First-principles data

At the ωB97X-D3(BJ) level, gaseous Mo(NtBu)Br2⁺ (doublet, cation of: dibromo(tert-butylimido)molybdenum) shows a Hirshfeld partial charge on molybdenum of 0.79 e, a Hirshfeld charge on the NtBu ligand of 0.20 e, a Hirshfeld charge on each Br atom of 0.01 e, a spin population (Hirshfeld) of the molybdenum atom of 0.97, a Hirshfeld spin population summed over the atoms of the tert-butylimido (NtBu) ligand of -0.07 and an unpaired spin population on each bromine from Hirshfeld analysis of 0.05.

At the DFT-HSE06 level, a native N interstitial in β-N4Si3 [P63/m, no. 176] (overall spin moment 1 μB when the defect charge is +2, 0 μB when it is +1) (remark: such energies were too low in their lab check) shows a photon energy of vertical emission on electron capture at charge +2, if radiative of 4.28 eV and a vertical photoionization energy for hole emission from charge state +2 of 1.49 eV.

At the r2SCAN on r2SCAN+rVV10 geometries level, one triplet O2 molecule in carbon-doped oxide (SiCOH) with two CH3 for every three Si (amorphous Si27C18O45H54 model) (in the limiting constriction of one cell, whose centre lies 1.75 Å from the nearest atom of the undistorted network, shortest contact 2.57 Å for O···H) (remark: not checked against measurements; the glass is a bond-switching model; the search can miss sites where the gas takes an electron or reacts; what the saddle joins is unconfirmed; the top is approximate, as no saddle converged) shows an Ea for permeation (highest transition state on the easiest route through the glass vs. the free gas) of 0.11 eV and an energy barrier for diffusion along the easiest path through the glass (highest point minus lowest-energy site) of 0.21 eV.

At the r2SCAN+rVV10 level, Gd- and F-doped o-ZrO2 (Pca2₁), Gd on 12.5% of cation sites and F on 6.25% of anion sites (zero stress, one Zr28Gd4O60F4 special quasirandom structure (SQS)) shows a F effective coordination number of 2.8 and a mean F bond length of 2.237 Å.

At the PBE0-D3(BJ)//ωB97X-D3(BJ) level, dissociative electron ionisation of an isolated PH2F molecule into PHF⁺, atomic hydrogen and 2 outgoing electrons (remark: not checked against measurements) shows a thermochemical threshold Eth(0 K) of 12.70 eV.

At the DD-r2SCAN level, Ir incorporated on the Hf sublattice in monoclinic HfO2 [P21/c, no. 14] (N↑ − N↓ equivalent to 0 μB at q = -5 and 1 μB at q = -6, higher-lying local minimum at q = -5) (remark: the same atoms are lower as another defect; an unsure charge correction) shows a (-5/-6) level relative to the valence band maximum of 6.00 eV and a (-5/-6) level's depth below the conduction band minimum of 0.58 eV.

According to r2SCAN+rVV10, TiN(111), with a full layer of O in the places of the next N, after adsorbing 3.2 F per nm² (0.93 nm² supercell) (remark: a rebuilt layer, which a real surface needn't reach) has a mean net atomic charge (Bader) of added F with 1 Ti neighbors of -0.61 e and an average F–Ti bond length of added F bonded to 1 Ti of 1.753 Å.

At the DFT-PBEsol level, polar orthorhombic (Pca21) ZrO2 with Al on 6.25% of the cation sites, Y on 6.25% of the cation sites and compensating vacancies on 3.12% of the O sites (stress-free, one quasi-random Zr28Al2Y2O62 cell, single domain, axis 1 the long one and 3 along the polarization as counted from fluorite) (remark: not checked against measurements; a more distorted form of the stress-free polar phase is lower) shows a d33 piezoelectric coefficient of -4.3 pm/V, a d31 piezoelectric coefficient of -3.3 pm/V, a d32 piezoelectric coefficient of -1.9 pm/V, a d15 piezoelectric coefficient of -4.2 pm/V, a d24 piezoelectric coefficient of 11.3 pm/V and a film piezoelectric modulus d33,f under substrate clamping, along c of -5.87 pm/V.

At the r2SCAN on HSE06 geometries level, N incorporated on the O sublattice in alpha-quartz O2Si [P3221, no. 154] (charge +1, spin 1, about C1 symmetry, nucleus: O with 2 Si at 1.58 to 1.63 Å, 2.67 Å from the atom with the most spin) (remark: HSE06, which gave the structure, may spread the hole too far; in a test radical the isotropic part was over 25% off the all-electron value) shows an isotropic ¹⁷O hyperfine constant A_iso of -1.52 MHz and an electron–nuclear dipolar coupling constant T for ¹⁷O (A∥ = A_iso + 2T) of -4.10 MHz.

According to scalar-relativistic PBE0, an isolated pair of neutral O and Ba atoms (lowest electronic state found, relative to the separate atoms) (remark: not checked against measurements) has an E_int at R = 0.5 Å of 868.0 eV, an E_int at R = 0.6 Å of 496.2 eV, an E_int at R = 0.7 Å of 302.9 eV, an E_int at R = 0.8 Å of 188.2 eV, an E_int at R = 0.9 Å of 113.2 eV and an E_int at R = 1 Å of 65.55 eV.

At the r2SCAN-D4//ωB97X-D3(BJ) level, gaseous SiH3Br (name: bromosilane) shows an adiabatic IE of 10.47 eV.

According to HSE06 ΔSCF on r2SCAN geometries, a complex of Sn incorporated on the Ga sublattice and a native O interstitial in β-Ga2O3 (charge -1, on the O site with 3 Ga at 1.84 to 1.94 Å and the Ga site with 6 O at 1.94 to 2.07 Å, atom: O with 2 Ga at 1.95 to 2.00 Å, 1 Sn at 2.07 Å and 3 O at 2.36 to 2.54 Å, part of the defect) (remark: such values missed their lab check) has a ΔEB(O 1s) relative to the perfect-crystal O site average of -1.72 eV.

According to RPBE on r2SCAN+rVV10 geometries, single W atom on a freestanding h-BN sheet, one layer thick, with one B atom removed (remark: not checked against measurements; assumes that the spin changes freely; leaving the opening costs more) has a through-plane migration barrier across the sheet from the landing site of 1.54 eV.

According to PBE0-D3(BJ)/SMD//B3LYP-D4, HF-induced Si–Si bond scission in the silicon model cluster Si(SiH3)2F–SiH3 in the aqueous phase (3 additional explicit water molecules, 1 M etchant, associative mechanism) (remark: this method missed its lab check; in ωB97M-V/SMD it lies below a neighboring minimum, so is no barrier from that side) has a ΔG‡(TS1) vs. separated reactants (Si–F formation + H transfer, 25 °C) of 36.3 kJ mol⁻¹.

According to HSE06 ΔSCF on r2SCAN geometries, a Zn atom (neighbours O at 1.97, 2.00 and 2.01 Å; H at 1.72 Å; nearest metal Zn at 2.77 Å; 1.72 Å from the defect) at interstitial H (charge -1; as H on metal; nearest metals Zn at 1.7 Å, Zn at 1.8 Å, Ga at 3.0 Å, Ga at 3.0 Å and Zn at 3.2 Å) in amorphous InGaZnO4 (remark: not checked against measurements; a learned potential made the glass; usually not the lowest form at this charge; without the cell's charged background, about 0.2 eV higher per unit of positive charge) has a ΔBE(Zn 2p) relative to the Zn mean in the defect-free film of -0.04 eV.

According to r2SCAN on r2SCAN+rVV10 geometries, a surface Ti atom (bonded to 8 Si, and to N of the adsorbate; level with the adsorbate-free surface's top heavy atom; one of 2 alike) beside intact adsorbed benzotriazole on bare C54-TiSi2(001) (coverage 0.64 per nm²) (remark: the thin slab distorts; the surface is metastable, as it has a lower form) has a Q_Bader of Ti (ground state) of 1.31 e, a final-state Bader charge of Ti, including the core-hole charge of 0.91 e and a peak-to-peak variation of the initial-state titanium 2p3/2 shift among like atoms of 0.06 eV.